First-principles data

With r²SCAN+D3(BJ), we obtain for monoclinic HfPtSe4 [C2/m] a volume of 24 A^3/atom.

With DFT (r2SCAN), we obtain for rhombohedral GaSnB2 [R-3m] (at 7.5 GPa) a lattice parameter along the a axis of 3.346 Å, a c-axis length of 15.78 Å, a crystallographic density D_x of 6.839 g/cm^3 and an average nearest-neighbor distance of 2.299 Å.

Calculations on EuNi4Ge2 [P42/mnm] with PBE+U yield a lattice parameter along the a axis of 7.436 Å and a c-axis length of 3.746 Å.

With DFT (PBE), we obtain for rhombohedral GaAl2B2N5 [R3m] an ε_s of 11.

With DFT (PBE), we obtain for Nb3VC2 [P3m1] (+3% shear strain between [1-100] and [11-20]) a strain energy per atom of 4.732 meV atom⁻¹ and a stress in shear of 3.785 GPa.

Calculations on a freestanding sheet of LaYGeI2 with DFT (PBE) (remark: doubtful) yield an electron affinity of 4.3 eV.

With HSE06@PBE, we obtain for alpha-LiFeO2-type lithium indium oxide (-3% biaxial strain in the (001) plane) a calculated smallest direct gap of 4.151 eV.

With DFT (PBE), we obtain for K2AuCl3 [P-3m1] an electron band mass of 0.56 m₀.